WC predicts that NiB (nickel monoboride) (space group I41/amd, #141) (remark: doubtful: it includes the strain energy of another functional's geometry) has a ΔEf of -0.28 eV/atom. In experiments on NiB (orthorhombic, Cmcm), the formation enthalpy is -46.4 kJ/mol (298 K). TM gives La2NiN2 (space group I4/mmm) a ΔEf of -1.15 eV/atom. HSE06 hybrid DFT predicts that Sr2AlBiO6 (space group I4/m, #87) has a ΔEf of -2.28 eV/atom. r²SCAN+D4 gives AgAuCuSbSe4 (space group I-4, #82) a ΔEf of -0.08 eV/atom. vdW-DF-cx predicts that Ta3NbSe8 (space group R-3m) has a ΔEf of -0.82 eV/atom. r2SCAN meta-GGA predicts that HgGa4Bi4Se (space group R3m) has a ΔEf of -0.08 eV/atom. DFT-LDA predicts that Ge3Sn3C2 (space group R3m) has a ΔEf of 0.51 eV/atom. AM05 gives Ag2MgGeSeTe3 (space group Cm, #8) (remark: doubtful: it includes the strain energy of another functional's geometry) a ΔEf of -0.26 eV/atom. PET-OMat-S (machine-learned potential) predicts that Sr4N2ClI (space group R-3m, #166) has a ΔEf of -1.35 eV/atom. HSE06 hybrid DFT predicts that YAlSi2 (space group P-3m1) (remark: doubtful: it includes the strain energy of another functional's geometry) has a ΔEf of -0.50 eV/atom. r²SCAN+SOC predicts that Pd3Si2 (space group R-3m, #166) has a ΔEf of -0.34 eV/atom. DFT (PBEsol) predicts that Ti3Ni3InGa2 (space group Amm2) has a ΔEf of -0.50 eV/atom. r2SCAN meta-GGA predicts that Mg4Mn4SnSi2Ge (space group I4mm) has a ΔEf of -0.20 eV/atom. DFT-LDA predicts that Cs4PdPtH4 (space group Cmmm) has a ΔEf of -0.35 eV/atom. PET-MAD-S 1.6 (machine-learned potential) predicts that Cu2ZnGeSe3Te (space group Cm) has a ΔEf of -0.38 eV/atom. mBEEF predicts that CaCu4In (space group F-43m, #216) has a ΔEf of -0.20 eV/atom. r2SCAN meta-GGA gives Ta3Ga (space group Pm-3n, #223) a ΔEf of -0.12 eV/atom. SCAN gives WAlO4 (space group Cmmm, #65) a ΔEf of -2.69 eV/atom. rVV10 gives ScAlSn (space group I4/mmm) (remark: doubtful: it includes the strain energy of another functional's geometry) a ΔEf of -0.40 eV/atom. r2SCAN meta-GGA gives BiSbSeTe2 (space group R-3m) (remark: doubtful: it includes the strain energy of another functional's geometry) a ΔEf of -0.26 eV/atom. HSE06 hybrid DFT predicts that ScZrAl4 (space group F-43m) has a ΔEf of -0.57 eV/atom. HSE06 hybrid DFT predicts that MgZrSb (space group P4/nmm, #129) has a ΔEf of -0.65 eV/atom. SevenNet-l3i5 (machine-learned potential) predicts that Mg2ZrO4 (space group Pbam, #55) has a ΔEf of -2.88 eV/atom. DFT-LDA predicts that W2SnSe3S2Te (space group Cm, #8) (remark: doubtful: it includes the strain energy of another functional's geometry) has a ΔEf of -0.37 eV/atom. optB88-vdW predicts that ordered Sn0.25Ge0.75O2 (space group Immm, #71) has a ΔEf of -1.83 eV/atom. DFT (PBEsol) predicts that LiAuAl2S4 (space group I-4) has a ΔEf of -0.96 eV/atom. DFT-LDA gives CaSe2 (space group C2/c, #15) a ΔEf of -1.32 eV/atom. DFT (PBEsol) gives AgAu5TaNbS8 (space group P-4m2) a ΔEf of -0.38 eV/atom. HSE06 hybrid DFT predicts that ordered Sc0.5In0.5N (space group Cm, #8) has a ΔEf of -0.87 eV/atom. DFT (PBEsol) predicts that Al2In2P2AsSb (space group P1, #1) has a ΔEf of -0.28 eV/atom. DFT-LDA gives Ca2MgNP (space group P4/mmm, #123) a ΔEf of -1.27 eV/atom. PET-OMat-S (machine-learned potential) gives InGa4Sb3Te3 (space group Pmm2, #25) a ΔEf of -0.20 eV/atom.